intermetallic Ba2Mg12Pt7 (P-6)
functional: DFT (r2SCAN)
worst-axis ρ0λ: 33.7 ×10⁻¹⁶ Ω m²

Ba2Pt3O8 (R-3m)
functional: r²SCAN shifted to the HSE06 gap
computed optical absorption onset relative to Eg: 1.03 eV
photon energy at which the direct absorption coefficient reaches 10 μm⁻¹: 4.48 eV
optical absorption coefficient for vertical transitions at a wavelength of 589 nm: 0.00 per μm
ideal solar cell efficiency for a 0.5 μm thick absorber with direct absorption only: 10.0 %

Ba2AgIn (P21/m)
functional: DFT (r2SCAN)
real relative permittivity (n² − k²) at 633 nm: -3.8
optical dielectric constant (imaginary part, 633 nm): 12

O3PY3 (C2/m)
functional: DFT (r2SCAN)
computed direct band gap: 1.86 eV

Pr2BiN (praseodymium bismuth nitride) (P4/nmm)
functional: r²SCAN+rVV10
K0: 67 GPa

CaLaCuIn (F-43m)
functional: DFT (r2SCAN)
computed VBM–CBM gap: 0.00 eV

intermetallic SrCuAu4Zn2 (R-3m)
functional: DFT (r2SCAN)
minimum copper–gold bond distance d_min: 2.59 Å
minimum gold–zinc bond distance d_min: 2.63 Å
minimum strontium–gold bond distance d_min: 3.23 Å

InAlF6 (indium aluminum fluoride) (R-3)
functional: DFT (r2SCAN)
electron DOS effective mass: 0.61 m_0
effective DOS Nc (T = 300 K): 1.2e+19 cm⁻³
hole effective mass mh*: 9.3 m_0
density-of-states mass md* for holes: 20 m_0
effective density of states in the valence band at 300 K: 2.2e+21 cm⁻³
ΔE(VB1–VB2): 0.00 eV

NaY2BiO6 (sodium yttrium bismuth oxide) (R3)
functional: DFT (r2SCAN)
electron DOS effective mass: 0.75 m_0
effective DOS Nc (T = 300 K): 1.6e+19 cm⁻³
energy difference between the first and second conduction bands: 4.10 eV
hole effective mass mh*: 16 m_0
density-of-states mass md* for holes: 27 m_0
effective density of states in the valence band at 300 K: 3.6e+21 cm⁻³

C12H8CdN2O4S (P-421m)
functional: r²SCAN+rVV10
G: 10.8 GPa
tensile modulus: 29.4 GPa
Poisson's coefficient ν: 0.37
mass density: 1.92 g/cm^3
bulk modulus −V(∂P/∂V): 30.8 GPa
Ranganathan–Ostoja-Starzewski anisotropy index: 6.8

intermetallic Sr2Sc3Bi4 (P21/c)
functional: r²SCAN+rVV10
saturation magnetization: 0.045 T
spin polarization P at the Fermi energy: 95 %

YTeO4F (C2/m)
functional: DFT (r2SCAN)
volume per atom: 16.1 Å³/atom